Simulation summary

glassy InGaZnO4, O atom (bonded to 1 In and 2 Ga; 2.47 Å from the defect) at an O vacancy holding two H (charge 0; as two H on metals; the missing O was bonded to 2 Ga and 1 Zn; nearest metals Ga at 1.7 Å, Ga at 1.9 Å, Zn at 2.0 Å, Zn at 3.8 Å and In at 3.9 Å) / DFT (r2SCAN) (remark: not checked against measurements; a learned potential made the glass; with the core hole its sign may differ) / O 1s XPS binding energy shift (initial-state approximation) referenced to the mean of all O sites in the defect-free film 0.21 eV / O 1s binding energy shift without final-state effects, relative to the same atom in the absence of the defect -0.09 eV
asymmetric 40.5° grain boundary (5 -14 3)/(-5 -13 6) (Σ23) in CsCl-type IrAl / r2SCAN + Landauer transport (remark: this method missed its lab check on pure metals' clean boundaries; a form of nearly equal energy has another resistance; may not be converged) / specific resistance 7.69 fΩ m² / mean electron reflectance with the (5 -14 3) grain as the incident side 70.5 % / mean electron reflectance with the (-5 -13 6) grain as the incident side 70.8 % / Landauer conductance per unit area 0.09194 ×10¹⁵ S/m²
a-SiO2 slab with 4.1 surface OH per nm², reaction O-H* + HfCl4 → O-HfCl3* + HCl at a full inhibitor layer of benzotriazole (bound by benzotriazole + OH* → C6H4N3* + H2O; 2.1 per nm²), slab cell with a surface area of 1.45 nm² / r2SCAN+rVV10 (remark: not checked against measurements; one patch of a glass that a learned potential made; the slab has a lower form) / energy of the transition state with respect to the separated reactants -0.28 eV / transition-state energy relative to the adsorbed state 0.86 eV / transition-state destabilization by the inhibitor (positive if raised), inhibited minus uninhibited surface at their respective best sites 0.46 eV / reaction energy to the adsorbed products, relative to the separated reactants -0.32 eV / E(separated products) − E(separated reactants) -0.11 eV
gaseous Zn(vinyl)2⁺, doublet, cation of: divinylzinc / ωB97X-D3(BJ) / Hirshfeld atomic charge of Zn 0.64 e / least positive Hirshfeld charge on one vinyl ligand -0.06 e / most positive Hirshfeld charge on one vinyl ligand 0.42 e / Zn Hirshfeld spin population 0.07 / lowest Hirshfeld spin population on one vinyl ligand 0.06 / highest Hirshfeld spin population on one vinyl ligand 0.87
rutile (TiO2), aluminum at the titanium position (Al_Ti) / DD-RSH-CAM (remark: this method missed its lab check on levels) / photoluminescence linewidth at 300 K for recombination of a conduction-band electron with the defect in charge state 0 0.80 eV
non-crystalline In–Ga–Zn oxide with [In]:[Ga]:[Zn] = 1:1:2, In atom (bonded to 6 O; 3.74 Å from the defect) at an O vacancy (charge +2; the missing O was bonded to 1 In, 1 Ga and 2 Zn; nearest metals Zn at 1.7 Å, In at 2.3 Å, Ga at 2.5 Å, Zn at 3.1 Å and Zn at 3.3 Å) / LAK on r2SCAN geometries (remark: such values missed their lab check, which had only other elements; a learned potential made the glass; includes a lasting rearrangement of the glass) / ¹¹⁵In quadrupolar coupling constant C_Q 74 MHz
alpha-Al2O3, carbon at the oxygen position (C_O), charge +1, spin 1/2, about C1 symmetry, nucleus: Al with 5 O at 1.87 to 2.02 Å and 1 C at 1.94 Å, 1.94 Å from the atom with the most spin / PBEsol on HSE06 geometries (remark: this charge is never the stable one; the isotropic part lacks core polarization) / isotropic component of the aluminum-27 hyperfine interaction -31.3 MHz / b(²⁷Al) = (A_∥ − A_iso)/2 0.46 MHz
AlI3 adsorbed on the Al/Rh-terminated RhAl(110) surface / optB88-vdW//rev-vdW-DF2 (remark: the same calculation in rev-vdW-DF2 missed its lab check; some starts fell apart, so it may be short-lived) / adsorption energy, with more negative values meaning stronger binding -2.98 eV / formation energy with Al(s), HI(g) and H2(g) as reference states -5.94 eV
amorphous HfO2 with 6.7 OH per nm², reaction O-H* + HfCp2Me2 → O-Hf(C5H5)Me2* + CpH (HfCp2Me2 = bis(cyclopentadienyl)dimethylhafnium) at a full inhibitor layer of bis(dimethylamino)dimethylsilane (bound by SiMe2(NMe2)2 + H* → SiC4H12N* + C2H7N; 1.7 per nm²), 1.19 nm² cell, gas at 10 Pa / transition-state theory on HSE06-D3(BJ)//r2SCAN+rVV10 (remark: not checked against measurements; an upper limit; from a constrained structure, not a true saddle; includes a rearrangement of the surface; one patch of a glass that a learned potential made; the true top may be higher; with estimated vibrations) / log10 of the first-order rate constant for reaction of the adsorbed species, in s⁻¹, at 250 °C -13.5
reaction Ni(CH3CH(CH3)NC(CH3)NC(CH3)CH3)* → Ni* + CH3CH(CH3)NC(CH3)NC(CH3)CH3* on Al/Ni-terminated NiAl(110) / harmonic transition-state theory on r2SCAN+rVV10//rev-vdW-DF2 (remark: the same calculation in rev-vdW-DF2 missed its lab check on barriers) / 200 °C forward rate constant, log10(k/s⁻¹) 4.1 / 300 °C forward rate constant, log10(k/s⁻¹) 5.6 / 400 °C forward rate constant, log10(k/s⁻¹) 6.7 / log10 of the reverse rate coefficient in s⁻¹ per surface site at 300 °C, for unit coverages of the reacting species 9.0
the reaction Ir(EtCp)(chd)* → Ir(EtCp)* + chd* on Ir(111), chd: 1,3-cyclohexadiene / optB88-vdW//rev-vdW-DF2 (remark: this method puts whole depositions too far uphill) / ΔE of reaction with adsorbates at infinite separation -2.96 eV
the reaction Ru(OH)* → Ru* + OH* on Al-terminated RuAl(100) / harmonic transition-state theory on optB88-vdW//rev-vdW-DF2 (remark: the same calculation in rev-vdW-DF2 missed its lab check on barriers) / 200 °C forward rate constant, log10(k/s⁻¹) 9.9 / 300 °C forward rate constant, log10(k/s⁻¹) 10.2 / 400 °C forward rate constant, log10(k/s⁻¹) 10.4 / log10 of the reverse rate coefficient in s⁻¹ per surface site at 300 °C, for unit coverages of the reacting species 7.0